{"formula": "(0001) face of GaN with three quarters of its outermost gallium atoms bound to NH₂ and the remainder to NH₃", "case": "O atom (in C2H3O2, which has no bond to the surface; bonded to C; accepting 2 H bonds from N; one of 2 alike) of reacted acetic acid (split into C2H3O2 (with no bond to the surface) and H (on N)), adsorbed at a surface density of 0.95 × 10¹⁴ per cm²", "xc": "PBEsol ΔSCF on r2SCAN+rVV10 geometries", "remark": "its lab check passed, but had no case like this; the slab has an unscreened polarization field; the slab's own field lowers the top's lines by roughly 0.2 eV against the substrate's; other products may be lower", "O 1s binding energy (referenced to the vacuum level of the adsorbate-free surface, calibrated to one measured line) [eV]": 534.87}
{"formula": "hydroxylated monoclinic HfO2(-111), with 2.3 terminal OH, 2.3 bridging OH and 2.3 H2O per nm²", "case": "O atom (bonded to H and C, and to Hf of the surface) of intact adsorbed EtOH, coverage 0.76 per nm²", "xc": "PBEsol ΔSCF on r2SCAN+rVV10 geometries", "remark": "its lab check passed, but had no case like this", "O 1s binding energy (referenced to the vacuum level of the adsorbate-free surface, calibrated to one measured line) [eV]": 538.37, "oxygen 1s core-electron binding energy shift (ΔCEBE) from the same level in the substrate [eV]": 3.48}
{"formula": "α-cristobalite SiO₂(101) with 4.9 Q³ silanols/nm²", "case": "O atom (in C6H16HfN2O; bonded to Hf; accepting 2 H bonds from O) of the adsorbed product of the step O-Hf(NEtMe)3* + O → O-HfO(NEtMe)2* + NEtMe (earlier: Hf(NEtMe)4 binds at O-H and loses NEtMe as HNEtMe), adsorbed at a surface density of 0.61 × 10¹⁴ per cm²", "xc": "PBEsol ΔSCF on r2SCAN+rVV10 geometries", "remark": "its lab check passed, but had no case like this; the product may have lower forms", "O 1s binding energy (referenced to the vacuum level of the adsorbate-free surface, calibrated to one measured line) [eV]": 535.10, "oxygen 1s core-electron binding energy shift (ΔCEBE) from the same level in the substrate [eV]": -2.84}
{"formula": "hydroxylated α-Al2O3(0001), with 15.3 bridging OH per nm²", "case": "O atom (in a molecule with no bond to the surface; bonded to H and O; accepting an H bond from O) of intact adsorbed H2O2, coverage 0.73 per nm²", "xc": "HSE06 ΔSCF on r2SCAN+rVV10 geometries", "remark": "less sure, as electrons probably drifted into a level that the hole pulls down", "O 1s binding energy (referenced to the vacuum level of the adsorbate-free surface, calibrated to one measured line) [eV]": 539.09, "oxygen 1s core-electron binding energy shift (ΔCEBE) from the same level in the substrate [eV]": 4.93}
{"formula": "amorphous Ta₂O₅ with a surface OH density of 4.7 nm⁻²", "case": "surface O atom (bonded to 2 Ta, and to Al of the adsorbate; 2.5 Å below the adsorbate-free surface's top heavy atom) beside the adsorbed product of the step O-H* + O-AlMe2* → (O)2AlMe* + CH4 (earlier: AlMe3 monomer binds at O-H and loses Me as CH4), adsorbed at a surface density of 0.79 × 10¹⁴ per cm²", "xc": "r2SCAN ΔSCF on r2SCAN+rVV10 geometries", "remark": "its lab check passed, but had no case like this; one small patch, and a learned potential made the glass; the surface is metastable, as it has a lower form; the product may have lower forms", "O 1s binding energy (referenced to the vacuum level of the adsorbate-free surface, calibrated to one measured line) [eV]": 536.03, "oxygen 1s core-electron binding energy shift (ΔCEBE) from the same level in the substrate [eV]": 0.80, "initial-state part of BE(O 1s) − BE(substrate O 1s) [eV]": 0.50, "final-state (screening) contribution to the O 1s binding energy shift from the substrate line [eV]": 0.30}
{"formula": "dimer-reconstructed Si₀.₅Ge₀.₅(100) bearing OH on Si and H on Ge in all dimers, in an alternating left-right pattern along the row", "case": "O atom (bonded to Si and Ge of the surface) of reacted RuO4 (split into O2Ru (on Ge and Si), O (on Si) and O (on Ge and Si)), adsorbed at a surface density of 0.82 × 10¹⁴ per cm²", "xc": "HSE06 ΔSCF on r2SCAN+rVV10 geometries", "remark": "its lab check passed, but had no case like this; one random arrangement of the alloy; other products may be lower", "O 1s binding energy (referenced to the vacuum level of the adsorbate-free surface, calibrated to one measured line) [eV]": 534.89}
{"formula": "beta-Si₃N₄ (0001) (clean surface)", "case": "O atom (in OH; bonded to H, and to Si of the surface; donating an H bond to N) of reacted HCOOH (split into OH (on Si) and CHO (on N and Si)), adsorbed at a surface density of 0.67 × 10¹⁴ per cm²", "xc": "HSE06 ΔSCF on r2SCAN+rVV10 geometries", "remark": "its lab check passed, but had no case like this; the surface is metastable, as it has a lower form; other products may be lower", "O 1s binding energy (referenced to the vacuum level of the adsorbate-free surface, calibrated to one measured line) [eV]": 537.45}
{"formula": "amorphous InGaZnO4 with 6.9 OH per nm²", "case": "surface O atom (bonded to Ga, Zn and In, and to In of the adsorbate; 2.0 Å below the adsorbate-free surface's top heavy atom) beside the adsorbed product of the step O-In(acac)2* + H2O → O-In(OH)(acac)* + Hacac (earlier: In(acac)3 binds at O-H and loses acac as Hacac), coverage 0.86 per nm²", "xc": "HSE06 ΔSCF on r2SCAN+rVV10 geometries", "remark": "its lab check passed, but had no case like this; one small patch, and a learned potential made the glass; the surface is metastable, as it has a lower form; the product may have lower forms", "O 1s binding energy (referenced to the vacuum level of the adsorbate-free surface, calibrated to one measured line) [eV]": 535.00, "oxygen 1s core-electron binding energy shift (ΔCEBE) from the same level in the substrate [eV]": 0.46}
{"formula": "beta-Ga₂O₃ (010) (clean surface)", "case": "surface O atom (bonded to 2 Ga, and to B of the adsorbate; 0.9 Å above the adsorbate-free surface's top heavy atom) beside reacted B2H6 (split into B2H5 (on O) and H (on Ga)), adsorbed at a surface density of 0.73 × 10¹⁴ per cm²", "xc": "PBEsol ΔSCF on r2SCAN+rVV10 geometries", "remark": "its lab check passed, but had no case like this; the surface is metastable, as it has a lower form; other products may be lower", "O 1s binding energy (referenced to the vacuum level of the adsorbate-free surface, calibrated to one measured line) [eV]": 537.98, "oxygen 1s core-electron binding energy shift (ΔCEBE) from the same level in the substrate [eV]": 1.55}
{"formula": "distorted form of the adsorbate-free c-TaN(100) surface", "case": "O atom (bonded to 2 Ta of the surface) of adsorbed atomic O, adsorbed at a surface density of 0.65 × 10¹⁴ per cm²", "xc": "PBEsol ΔSCF on r2SCAN+rVV10 geometries", "remark": "its lab check passed, but had no case like this; the thin slab distorts; the surface is metastable, as it has a lower form; a lower magnetic state wasn't used; the slab is probably too thin, so it may be 0.4 eV off; a bond of the surface opens", "O 1s core-level binding energy relative to E_F (calibrated against one experimental peak) [eV]": 530.55}
{"formula": "hydroxylated wurtzite ZnO(0001) with a bridging OH density of 5.6 × 10¹⁴ cm⁻²", "case": "surface O atom (bonded to 2 Zn, and to Sn of the adsorbate; 0.2 Å above the adsorbate-free surface's top heavy atom) beside the adsorbed product of the step O-SnMe3* + H2O → O-SnMe2(OH)* + CH4 (earlier: SnMe4 binds at O-H and loses Me as CH4), adsorbed at a surface density of 0.92 × 10¹⁴ per cm²", "xc": "PBEsol ΔSCF on r2SCAN+rVV10 geometries", "remark": "its lab check passed, but had no case like this; the slab has an unscreened polarization field; the slab's own field lowers the top's lines by roughly 0.2 eV against the substrate's; the product may have lower forms", "O 1s binding energy (referenced to the vacuum level of the adsorbate-free surface, calibrated to one measured line) [eV]": 533.33, "oxygen 1s core-electron binding energy shift (ΔCEBE) from the same level in the substrate [eV]": -0.19}
{"formula": "hydroxylated (1̄11) surface of monoclinic ZrO₂ with 4.5 bridging OH groups per nm²", "case": "surface O atom (bonded to 3 Zr, and to Al of the adsorbate; 0.9 Å below the adsorbate-free surface's top heavy atom) beside the adsorbed product of the step O-H* + AlMe2Cl → O-AlMeCl* + CH4, adsorbed at a surface density of 0.75 × 10¹⁴ per cm²", "xc": "r2SCAN ΔSCF on r2SCAN+rVV10 geometries", "remark": "its lab check passed, but had no case like this; the product may have lower forms", "O 1s binding energy (referenced to the vacuum level of the adsorbate-free surface, calibrated to one measured line) [eV]": 534.92, "oxygen 1s core-electron binding energy shift (ΔCEBE) from the same level in the substrate [eV]": 0.26, "initial-state part of BE(O 1s) − BE(substrate O 1s) [eV]": -0.06, "final-state (screening) contribution to the O 1s binding energy shift from the substrate line [eV]": 0.32}
{"formula": "La₂O₃(0001) (hexagonal, hydroxylated, 10.0 OH/nm²)", "case": "surface O atom (bonded to H and 2 La, and to Zn of the adsorbate; level with the adsorbate-free surface's top heavy atom; one of 3 alike) beside the adsorbed product of the step O-H* + ZnEt2 → O-ZnEt* + C2H6, adsorbed at a surface density of 0.83 × 10¹⁴ per cm²", "xc": "PBEsol ΔSCF on r2SCAN+rVV10 geometries", "remark": "its lab check passed, but had no case like this; one of several forms of this termination; the surface is metastable, as it has a lower form; the product may have lower forms; a little less sure, as it converged slowly", "O 1s binding energy (referenced to the vacuum level of the adsorbate-free surface, calibrated to one measured line) [eV]": 534.95}
{"formula": "bare Pt(111) slab", "case": "O atom (in C4H10AlO; bonded to C and Al, and to Pt of the surface) of the adsorbed product of the step AlMe2(OiPr) → AlMe(OiPr)* + Me*, adsorbed at a surface density of 0.94 × 10¹⁴ per cm²", "xc": "RPBE ΔSCF on r2SCAN+rVV10 geometries", "remark": "its lab check passed, but had no case like this; the program warned about the relaxation's electronic state; the product may have lower forms", "O 1s core-level binding energy relative to E_F (calibrated against one experimental peak) [eV]": 530.55}
{"formula": "OH-terminated anatase TiO₂(001) (4.7 terminal OH nm⁻²)", "case": "O atom (in F2HOTi; bonded to H and Ti, and to Ti of the surface; donating an H bond to O) of the adsorbed product of the step O-TiF3* + H2O → O-TiF2(OH)* + HF (earlier: TiF4 binds at O-H and loses F as HF), adsorbed at a surface density of 0.78 × 10¹⁴ per cm²", "xc": "HSE06 ΔSCF on r2SCAN+rVV10 geometries", "remark": "its lab check passed, but had no case like this; the real surface's full reconstruction is left out; the product may have lower forms", "O 1s binding energy (referenced to the vacuum level of the adsorbate-free surface, calibrated to one measured line) [eV]": 536.81, "oxygen 1s core-electron binding energy shift (ΔCEBE) from the same level in the substrate [eV]": 1.06}
{"formula": "Ti₃AlC–monoclinic HfO₂–Ti₃AlC junction with all three layers (001)-oriented", "case": "O atom (bonded to 2 Hf at 1.92 to 2.12 Å and 1 Mg at 1.95 Å; bonded to the added Mg; 3.4 Å into the monoclinic HfO2(001) from the electrode's outer plane) at Mg on Hf's site (2.9 Å into the monoclinic HfO2(001) from the electrode's outer plane) in a stack", "xc": "PBEsol ΔSCF on r2SCAN geometries", "remark": "atoms' shifts narrowly missed their lab check; one small model of the interface; the stack's own moments are left out; the oxide's binding energies are probably too high", "Fermi-level-referenced O 1s binding energy (calibrated with one measured line) [eV]": 531.12}